loss of one H atom from adsorbed CHCHNH₂ to the surface, forming CHCHNH* and H*, on Si-terminated NiSi₂(111) | RPBE//rev-vdW-DF2 (remark: not checked against measurements) | reaction energy for separately adsorbed reactants and products: -0.31 eV
Mo(110) with 5.4 Cl per nm² on its terrace, etch step *MoO2 + *Cl → MoO2Cl(g) (the Mo is an adatom, and takes Cl from the terrace), 1.12 nm² cell | rev-vdW-DF2//r2SCAN+rVV10 (remark: not checked against measurements; the initial surface has a lower form; the product is barely a minimum) | reaction energy to the adsorbed products, before desorption: 0.10 eV
cyclo[CH(SiH)CHCHCHCH]* → cyclo[CH(Si)CHCHCHCH]* + H* on C54-type TiSi₂(111) with Si termination | RPBE//rev-vdW-DF2 (remark: not checked against measurements) | reaction energy for separately adsorbed reactants and products: 0.31 eV
the reaction Al(N(CH3)2)F* → Al(N(CH3)2)* + F* on Al/Ir-terminated IrAl(110) | RPBE//rev-vdW-DF2 (remark: this method puts whole depositions too far uphill) | reaction energy for separately adsorbed reactants and products: 0.85 eV
surface reaction Ru(CO)₄_ads → Ru(CO)₃_ads + CO_ads over Ru(0001) | optB88-vdW//rev-vdW-DF2 (remark: this method puts whole depositions too far uphill) | reaction energy for separately adsorbed reactants and products: -0.59 eV
scission of surface-bound CCHCHCCHC(C)O into surface-bound CCHCHCCHCO and a carbon adatom on Rh(211) | RPBE//rev-vdW-DF2 (remark: not checked against measurements) | reaction energy for separately adsorbed reactants and products: -0.58 eV
the reaction Mo((CH3)3CN)2* → Mo(CH3C(CH2)(CH3)N)((CH3)3CN)* + H* on Si-terminated hexagonal MoSi2(10-11) | optB88-vdW//rev-vdW-DF2 (remark: this method puts whole depositions too far uphill) | reaction energy for separately adsorbed reactants and products: -0.34 eV
Na₂Si₂O₅ in non-crystalline form, reaction Si-O + H2O → Si-OH + H-O of one molecule with one Si-O bond, attack on Si in one SiO4 unit, breaking a representative 1.56 Å bond to O with 1 Si and 3 Na neighbors at 112°, 113° and 144° to that bond | r2SCAN+rVV10 (remark: this method missed its lab check on reaction energies; a learned potential made the glass; other bonds change too; the search is unsure in glasses with a metal; the attacked bond doesn't fully break; includes a lasting rearrangement of the glass) | overall reaction energy from the free gas molecule and guest-free glass to the product (negative if downhill): 0.04 eV
amorphous Ta₂O₅ film surface with an areal OH density of 4.7/nm², reaction [C5H7O2]* + Hf(NMe2)4 → NMe2* + [C5H7O2]Hf(NMe2)3* (Hf(NMe2)4 = tetrakis(dimethylamido)hafnium) at a full inhibitor layer of acetylacetone (enol) (bound by Hacac + OH* → C5H7O2* + H2O; 3.1 per nm²), 1.27 nm² surface unit cell | HSE06-D3(BJ)//r2SCAN+rVV10 (remark: not checked against measurements; a product has no bond to the surface, and might desorb; one patch of a glass that a learned potential made; other bonds change too; the slab has a lower form) | adsorbed-product state energy with respect to the isolated reactants: -1.02 eV
surface reaction SiH₃N(CH₃)₂(a) → N(CH₃)₂(a) + SiH₃(a) on Si-terminated MnP-structured RhSi(011) (axes b < a < c) | optB88-vdW//rev-vdW-DF2 (remark: not checked against measurements) | reaction energy for separately adsorbed reactants and products: -0.22 eV
the reaction SiBr3N(CH3)2* → N(CH3)2* + SiBr3* on Si-terminated TaSi2(10-12) | RPBE//rev-vdW-DF2 (remark: not checked against measurements) | reaction energy for separately adsorbed reactants and products: -0.68 eV
loss of one H atom from adsorbed CH₃NH to the surface, forming CH₂NH* and H*, on Si-terminated Mo₃Si(110) | rev-vdW-DF2 (remark: not checked against measurements) | reaction energy for separately adsorbed reactants and products: 0.64 eV